DFT results

Task: estimate the r2SCAN+rVV10 result for HfCl4 adsorbed on a full inhibitor layer of trimethylamine (bound by NMe3 → C3H8N* + ½ H2; 3.2 per nm²) on bare Ru(0001) (1.57 nm² cell) (remark: not checked against measurements; it binds more strongly between the inhibitors).
Answer: E$_{ads}$ of the molecule (negative = bound) -0.45 eV

Task: estimate the r2SCAN+rVV10 result for bis(ethylcyclopentadienyl)ruthenium adsorbed on a full inhibitor layer of bis(dimethylamino)dimethylsilane (bound by SiMe2(NMe2)2 + H* → SiC4H12N* + C2H7N; 2.0 per nm²) on amorphous TiO2 with 4.1 OH per nm² (1.46 nm² cell) (remark: not checked against measurements; one patch of a glass that a learned potential made).
Answer: E$_{ads}$ of the molecule (negative = bound) -0.82 eV

Task: estimate the rev-vdW-DF2//r2SCAN+rVV10 result for MoCl5 adsorbed on a full inhibitor layer of bis(dimethylamino)dimethylsilane (bound by SiMe2(NMe2)2 + H* → SiC4H12N* + C2H7N; 2.3 per nm²), less one molecule per cell, on hydroxylated m-ZrO$_2$($\bar{1}$11), bridging OH coverage 4.5 nm⁻² (lateral cell area: 1.33 nm²) (remark: not checked against measurements; includes a rearrangement of the surface).
Answer: E$_{ads}$ of the molecule (negative = bound) -3.08 eV

Task: estimate the optB88-vdW//r2SCAN+rVV10 result for tricarbonyl(trimethylenemethane)ruthenium adsorbed on a full inhibitor layer of (dimethylamino)trimethylsilane (bound by SiMe3(NMe2) + H* → SiC3H9* + C2H7N; 2.0 per nm²) on β-Si$_3$N$_4$(0001) with surface group densities of 6.0 nm⁻² (OH) and 6.0 nm⁻² (NH) (lateral cell area: 1.50 nm²) (remark: not checked against measurements; the slab has a lower form).
Answer: E$_{ads}$ of the molecule (negative = bound) -0.56 eV